Simulation summary

When GeHf4O16Si3 (P-43m) is calculated with r²SCAN0 (remark: doubtful: it includes the strain energy of another functional's geometry), the formation energy referenced to the F-43m phases of HfSiO4 and HfGeO4 is 1.518 meV atom⁻¹.